Simulation summary

Compound	Space group	Case	Theory	Largest lasting moment of a d shell in the paramagnet [μB]	Largest instantaneous moment of a d shell [μB]
V4AlSe8	F-43m	neutral boron in an interstitial position (B_i), cell size N_atoms = 26	PBEsol+DMFT	1.323	2.214